Computed values

Compound; Space group; System; Method; Remark; Overall reaction energy per atom removed [eV]
solid SnF4; I4/mmm; etch reaction SnF4(s) + CH3SH(g) → SnF3(SCH3)(g) + HF(g); rev-vdW-DF2//r2SCAN+rVV10; only r2SCAN+rVV10 has a lab check's verdict; 1.07